| crystal | system | theory | remark | dNN(Ta–As) at q = +4 [Å] |
|---|---|---|---|---|
| ZB InAs | Ta in an interstitial position | HSE06 | this charge state isn't settled | 2.51 |